DFT results

Within r²SCAN+rVV10, Pb incorporated on the Bi sublattice (Pb_{Bi}) (site 2 of 2) in Bi2O2BrCl (Imma, orthorhombic) (1 out of 8) (remark: doubtful: it includes the strain energy of another functional's geometry) is found to have a substitution energy E_sub of 1.2 eV.
A neutral Al-site vacancy (V_{Al}) in AgPdAl2 (Fm-3m, cubic) (32-atom supercell) was studied in DFT-r2SCAN, where its density of states within about 0.4 eV of the Fermi energy equals 0.235 states/eV per atom.